We ran r²SCAN on NiSb2VO6 (P2_1/c, no. 14) and found that its highest spin magnetic moment among all atomic sites is 1.670 μ_B.